Calculated properties

When EtNH2 adsorbed on hydroxylated monoclinic HfO2(-111), with 2.3 terminal OH and 2.3 bridging OH per nm² (molecularly adsorbed at 0.76 per nm²) is calculated with r2SCAN+rVV10, the surface preparation energy (distortion to the adsorption geometry) is 0.23 eV, the energy cost of distorting the adsorbate from its free geometry to its adsorbed geometry is 0.02 eV, the interaction energy of the strained adsorbate and surface in the distortion/interaction analysis is -1.88 eV and the non-local van der Waals contribution to the adsorption energy is -0.28 eV. We ran ωB97M-V//ωB97X-D3(BJ) on the gas-phase dissociative electron attachment e⁻ + CHFCl2 → CFCl2⁻ + H (remark: not checked against measurements) and found that its reaction threshold energy from thermochemistry at 0 K is 2.06 eV. When interstitial As in diamond cubic Si (space group Fd-3m) (in its lowest form at each charge) is calculated with DD-r2SCAN, the lowest principal value of the elastic dipole tensor for q = +1, EF = E_VBM (positive = expansive) is 10.6 eV, the elastic dipole tensor, middle principal component, q = +1, EF at VBM, positive if the defect expands the lattice is 11.0 eV and the elastic dipole tensor, max. principal value (q = +1, EF at VBM, > 0 for expansion) is 21.7 eV. We ran r2SCAN on an O atom (bonded to 3 Ga; 3.65 Å from the defect) at an O vacancy (charge +2; the missing O was bonded to 1 In and 2 Ga; nearest metals Ga at 2.1 Å, In at 2.1 Å, Ga at 2.2 Å, Ga at 2.6 Å and Ga at 3.4 Å) in amorphous ternary oxide containing indium and gallium in a mole ratio of 1 to 2 (remark: not checked against measurements; a learned potential made the glass; includes a lasting rearrangement of the glass; without the cell's charged background, about 0.2 eV higher per unit of positive charge; with the core hole its sign may differ) and found that its initial-state oxygen 1s core-electron binding energy minus its mean value in the film without defects is 0.48 eV and its defect-induced initial-state shift in the O 1s binding energy of the same atom is 0.02 eV.